At the r2SCAN level, Y2PtCu in P4/mmm, No. 123 shows a density of states N(E) averaged over approximately EF ± 0.2 eV of 0.614 states/eV per atom, a Fermi-surface average of vF of 6.152 10⁵ m/s, a direction-averaged ωp of 5.790 eV, an ab-plane unscreened plasma frequency of 5.598 eV, an intraband plasma frequency ωp (E ∥ c) of 6.157 eV and a direction-averaged resistivity scaling figure of merit (ρ0λ) of 9.737 10⁻¹⁶ Ω m².
At the v2-sregTM level, B20 MnSi in P213 shows a density of states N(E) averaged over approximately EF ± 0.2 eV of 0.478 states/eV per atom, a spin polarization near EF of -80.99 % and a largest atomic spin magnetic moment of 1.085 μB. Measurements on it find an ordered moment of 0.4 μB (B20, for Mn, approximate, low-temperature helical phase).
According to LDA, HfRh2Pt in P4/mmm, No. 123 (in the HfRh2Ni lattice) has a density of states N(E) averaged over approximately EF ± 0.2 eV of 0.525 states/eV per atom and a Fermi-surface average of vF of 5.639 10⁵ m/s.
At the HSE06 level, Ni2Al3 in I4/mmm, No. 139 shows a density of states N(E) averaged over approximately EF ± 0.2 eV of 0.186 states/eV per atom.